Computed values

According to r²SCAN, charge-compensated Al/Gd co-doped polar orthorhombic Hf0.5Zr0.5O2 (Pca2_1) with Al on 6.25% and Gd on 6.25% of cation sites and vacancies on 3.12% of O sites (mechanically free, single Hf14Zr14Al2Gd2O62 SQS, monodomain, long axis as 1, polarization as 3, sign of P taken from the fluorite reference) (remark: not checked against measurements) has a C44 of 56 GPa, a C55 of 52 GPa and a C66 of 86 GPa.
At the r2SCAN+rVV10 level, the reaction Ru(chd)(CO)3 → Ru(chd)(CO)2* + CO (Ru(chd)(CO)3 = tricarbonyl(1,3-cyclohexadiene)ruthenium) at a full inhibitor layer of butanal (bound by butanal → C4H8O*; 0.9 per nm²) on amorphous Si3N4 surface with 4.3 NH2 nm⁻² and 4.3 NH nm⁻² (surface cell area 1.16 nm²) (remark: an unconfirmed saddle; one patch of a glass that a learned potential made; the slab has a lower form) shows an atoms-in-molecules (AIM) charge of the reacting N atom at the transition state of -1.58 e, an atoms-in-molecules (AIM) charge of the reacting Ru atom at the transition state of 0.82 e and an atoms-in-molecules (AIM) charge of the reacting C atom at the transition state of 1.04 e.
At the RPBE on r2SCAN geometries level, Rh substituting for W at the unstable stacking fault for 1/2[1-11] slip on (110) in W in Im-3m, No. 229 (remark: not checked against measurements) shows an E_seg at the site nearest the fault plane, negative for binding of -0.987 eV.
At the r2SCAN+rVV10 level, adsorbed CH4 on amorphous Al2O3 at an OH coverage of 7.2 groups per nm² (adsorbed as the whole molecule, 0.90 per square nanometre) (remark: not checked against measurements; one small patch, and a learned potential made the glass; the surface is metastable, as it has a lower form) shows a ΔE_ads (negative means binding) of -0.22 eV.
At the LAK on r2SCAN geometries level, an O atom (bonded to 2 In and 1 Ga; 2.17 Å from the defect) at interstitial H (charge +1; as a hydroxyl; nearest metals In at 2.4 Å, In at 2.6 Å, Ga at 2.9 Å, Ga at 3.0 Å and Zn at 3.2 Å) in low-density amorphous InGaZnO4 (5.24 g/cm³) (remark: such values missed their lab check; a learned potential made the glass) shows an oxygen-17 quadrupolar coupling C_Q of -2.96 MHz.
According to PBE0-D3(BJ)//ωB97X-D3(BJ), the gas-phase dissociative electron attachment e⁻ + InMe2(NEt2) → InMe(NEt2)⁻ + CH3 (remark: not checked against measurements) has a 0 K thermochemical threshold energy of 1.09 eV.
At the GGA-PBEsol level, a substitutional copper atom in fcc Ir (remark: this method missed its lab check) shows an isotropic elastic dipole (positive for lattice expansion) of -4.6 eV.
At the r2SCAN+rVV10 level, tetrakis(dimethylamido)hafnium adsorbed on a full inhibitor layer of pyridine (bound by pyridine + H* → C5H6N*; 1.4 per nm²) on amorphous TiO2 film surface with an areal OH density of 4.1/nm² (surface cell area 1.46 nm²) (remark: one patch of a glass that a learned potential made; the reference layer relaxed to a lower form) shows a d_min(N_molecule–H_surface) of 2.02 Å, a d_min(N_molecule–Ti_surface) of 2.17 Å, a d_min(Hf_molecule–O_surface) of 2.20 Å, a height of the precursor Hf atom above the topmost heavy atom of the undisturbed layer of -0.3 Å and a Q_Bader(adsorbate) of 0.19 e.
At the r²SCAN level, an O atom (neighbours Zn at 1.92 Å (which has 4 O), Zn at 1.97 Å (4 O), Zn at 1.97 Å (4 O); 2.54 Å from the defect) at interstitial H (charge 0; as H on metal; nearest metals Zn at 1.8 Å, Zn at 1.8 Å, Zn at 2.0 Å, Zn at 2.6 Å and Ga at 2.8 Å) in amorphous oxide of Ga and Zn in the atomic ratio 1:2 (remark: a learned potential made the glass; the structure isn't a minimum in HSE06; this form is never the stable one in HSE06) shows a Fermi contact coupling A_iso of ¹⁷O of -24.6 MHz, an oxygen-17 principal hyperfine parameter A of smallest magnitude of 1.0 MHz, an intermediate-magnitude principal value of the ¹⁷O hyperfine tensor of 1.6 MHz and a ¹⁷O hyperfine coupling Azz (largest-magnitude principal value) of -76.4 MHz.
According to LAK on r2SCAN geometries, an In atom (bonded to 6 O; 3.75 Å from the defect) at interstitial H (charge -1; as H on metal; nearest metals In at 1.8 Å, In at 2.0 Å, In at 2.9 Å, In at 2.9 Å and In at 3.0 Å) in amorphous oxide of In and Zn in the atomic ratio 1:1 (remark: such values missed their lab check, which had only other elements; a learned potential made the glass; usually not the lowest form at this charge) has a ¹¹⁵In C_Q of -131 MHz.
According to PBE0-D3(BJ)//ωB97X-D3(BJ), gaseous Zr(NMe2)2 (name: bis(dimethylamido)zirconium) (remark: not checked against measurements) has a vertical detachment energy of the anion of 0.38 eV.
According to harmonic transition-state theory on RPBE//rev-vdW-DF2, SiHN(C(CH3)(NCH(CH3)2))(CH(CH3)2)* dissociation to SiH* + iPr-MeAMD* over the nickel-terminated (100) facet of δ-Ni2Si (lattice constants b < a < c) (iPr-amd: N,N'-diisopropylacetamidinate) has a log₁₀ of the forward rate constant kf (s⁻¹) at 200 °C of 1.8, a log₁₀ of the forward rate constant kf (s⁻¹) at 300 °C of 3.7, a log₁₀ of the forward rate constant kf (s⁻¹) at 400 °C of 5.1 and a log10 of the reverse rate constant in s⁻¹ at 300 °C, per site at unit coverages of 4.2.
According to RPBE//rev-vdW-DF2, the Al(CH3)2ClI* fragmentation step giving Al(CH3)ClI* + CH3* on a θ-CuAl2(001) slab terminated by Al has a forward activation barrier from the adsorbed reactant of 0.39 eV.
According to CCSD(T)//ωB97X-D3(BJ), gaseous WOF2 (name: difluorooxotungsten) (remark: not checked against measurements) has a vertical ionization potential of 9.35 eV, an adiabatic IE of 9.27 eV, a vertical electron affinity of 1.18 eV, an adiabatic EA of 1.52 eV and a vertical detachment energy of the anion of 1.92 eV.
At the r²SCAN level, an unsupported (110) film with a thickness of 0.67 nm, made of Rh in Fm-3m, No. 225 (thickness 5 ML, temperature 300 K, current direction [1-10]) (remark: not checked against measurements; magnetic here, unlike the bulk, perhaps spuriously; functionals differ widely on its moments) shows a ballistic conductance per unit width of 13.4 G₀/nm, a ballistic conductance per unit area of 1.55 ×10¹⁵ S/m², a ballistic conductance per area normalized to the bulk value of 0.668, a fraction of bulk conductivity at the same constant scattering time of 0.605 and a majority-spin fraction of the ballistic conductance of 56 %.
At the ωB97M-V/SMD//B3LYP-D4 with no outer waters level, the aqueous conversion of [Pd(SO4)(H2O)3] (square planar, singlet, ligand bound by 1 sulfuryl O) to [Pd(SO4)(H2O)2] (square planar, singlet, ligand bound by 2 sulfuryl O) (balanced by liquid water; ligand, in any protonation state: sulfate) (remark: not checked against measurements) shows a ΔG° at 25 °C of -2.5 kJ/mol.
According to RPBE on r2SCAN geometries, one impact of a neutral 5 eV Cl atom on bare Cu(111) (incident along the normal, aimed at a point 0.1 Å from the highest Cu atom, on a line that passes 0.10 Å from Cu at the top and 1.36 Å from Cu 2.1 Å below the top, slab at 0 K) (remark: not checked against measurements; one trajectory, not a mean) has a lasting energy change (of the relaxed slab holding the Cl and whatever left it, at rest, over the untouched slab and the free projectile) of -3.00 eV.
At the ωB97M-V/C-PCM//B3LYP-D4 level, the aqueous cleavage of the Si-O bond of Si(OH)3-OAl(OH)3⁻ (a cluster model of a silicate of Al) by HF2⁻ (explicit solvation by 3 further H2O, 1 mol dm⁻³ etchant, by an associative mechanism) (remark: this method missed its lab check; continuum solvation is poor at so high a charge; the metal has fewer neighbors than in many solids, so may react far more easily than its film; the metal may hold too few waters; forms with a further bridge, which can be much lower, were left out) shows a free energy of activation ΔG_act (25 °C, max. rise from reactants or any prior minimum) of 58.8 kJ/mol and a log10 k (Eyring, per bond, k in s⁻¹, 25 °C, 1 M etchant) of 2.5.
At the LAK on r2SCAN geometries level, a Zn atom (bonded to 3 O and 1 H; to 4 O without the defect; 1.74 Å from the defect) at an O vacancy holding one H (charge -1; as H on metal; the missing O was bonded to 1 In, 1 Ga and 2 Zn; nearest metals Ga at 1.5 Å, In at 1.9 Å, Zn at 2.2 Å, In at 3.0 Å and In at 3.6 Å) in amorphous phase of In-Ga-Zn-O with 2:1:2 cation stoichiometry (remark: such values missed their lab check; a learned potential made the glass; metals trap two of the electrons, and in HSE06 such forms are almost never as stable as charge +1) shows a C_Q (e²qQ/h) of ⁶⁷Zn of 35.2 MHz.
At the r2SCAN + Boltzmann transport level, MnP-type NiSi(010) roughened by a half-monolayer strip of its own atoms between two straight steps (inter-step distance around 11.1 Å, slab cross-section 114 Å²) (remark: this method missed its lab check on pure metals; the bare face reconstructs in this cell) shows a complement of the specularity parameter, 1 - p (0 for specular scattering) of 0.691, a Δρ·d per surface, thick-film limit, averaged over current directions of 14.99 μΩ cm nm, an excess resistivity–thickness product per surface in the thick-film limit, with current along the [100] step edges of 8.31 μΩ cm nm and a thick-film resistivity increase times thickness per surface for current along [001], perpendicular to the steps of 21.77 μΩ cm nm.
At the HSE06-D3(BJ)//r2SCAN+rVV10 level, the reaction O-[C5H13O2Si]* + Hf(NMe2)4 → O-Hf(NMe2)3* + [C5H13O2Si]NMe2* (Hf(NMe2)4 = tetrakis(dimethylamido)hafnium) at a full inhibitor layer of trimethoxy(propyl)silane (bound by Si(nPr)(OMe)3 + H* → SiC5H13O2* + CH4O; 2.5 per nm²), less one molecule per cell, on amorphous HfO2 with 6.7 OH per nm² (1.19 nm² cell) (remark: not checked against measurements; one patch of a glass that a learned potential made; other bonds change too) shows an E(adsorbed products) − E(separated reactants) of -0.28 eV.
According to HSE06 on r2SCAN+rVV10 geometries, vacancy-compensated Ba-doped Pca2₁ HfO2, Ba on 3.12% of cation sites and vacancies on 1.56% of O sites (ε = +1% (biaxial), (111) film, Hf31BaO63 SQS supercell, uniform P reversal, oxygen moving across the cation planes via a Pbcm structure) has a computed band gap Eg (at the transition state) of 5.1 eV.
At the r2SCAN+rVV10 level, the reaction C4H7O2* + H* → C3H8 + CO2* at a full inhibitor layer of butanoic acid (bound by nPrCOOH + OH* → C4H7O2* + H2O; 3.4 per nm²) on amorphous SiO2 film surface with an areal OH density of 4.1/nm² (surface cell area 1.45 nm²) (remark: this method missed its lab check on layers' densities and losses; one patch of a glass that a learned potential made; the slab has a lower form) shows a reaction energy to the separated products of 1.91 eV.
According to r²SCAN, an O vacancy filled by one H in amorphous In-Ga-Zn oxide, In:Ga:Zn atomic ratio 4:2:3 (charge state -1, H bonded to two In atoms (1.83 and 2.09 Å), closest O 2.43 Å away from H) (remark: a learned potential made the glass; this method's wavenumbers just missed their lab check) has a wavenumber of the stiffest harmonic H mode of 1435 1/cm and a Bader charge on H of -0.46 e.